Calculated properties

When Ga_Ge in PtIrBa2Ge (space group P4/nmm) (Ga doping level: 25%) is calculated with HSE06, the density of electronic states g(E) within roughly 0.4 eV on either side of the Fermi level is 0.296 states/eV per atom.